DFT-HSE06 gives Ga migration by the interstitial mechanism in cubic Y2O3 [Ia-3] (path: the lowest for long-range travel, charge +3) (remark: not checked against measurements) a minimum eigenvalue of ΔPij = Pij(saddle) − ⟨Pij(ground state)⟩, averaged over orientations, P being the elastic dipole tensor (positive for expansion) of -11.8 eV, an intermediate principal value of the saddle-point elastic dipole tensor relative to the orientation-averaged ground state (positive = expansive) of -0.6 eV and a largest eigenvalue of ΔPij = Pij(saddle) − ⟨Pij(ground state)⟩ averaged over orientations (positive for lattice expansion) of 1.7 eV.